First-principles data

## gallium mononitride, nearest-neighbor Nᵢ–Al_Ga pair, charge -1, C1 symmetry, local vibrational mode: the 4th highest of 8, mostly of atoms other than the defect's N and Al
r2SCAN results
remark: may lie within the host's longitudinal optical band
share of the mode's kinetic energy (on a nearby N): 0.37
share of the mode's kinetic energy (on an N 1.93 Å from the defect's Al, the higher in share of 2 such): 0.17
share of the mode's kinetic energy (on an N 1.49 Å from the defect's N): 0.09
share of the mode's kinetic energy (on an N 1.93 Å from the defect's Al, the lower in share of 2 such): 0.04

## the rock-salt TiN(001) / fcc Al(111) junction, listed from the bottom up, matched at 10:12 surface cells, strained by up to 3%, close-packed rows parallel
PBEsol + Landauer transport results
remark: the same calculation in r2SCAN missed its lab check on sharp joins of pure metals; an idealized interface
specific resistance: 1.06 fΩ m²
mean electron reflection probability (incident from the lower TiN): 51.9 %
mean electron reflection probability (incident from the upper Al): 61.9 %
Landauer conductance per area: 0.5377 ×10¹⁵ S/m²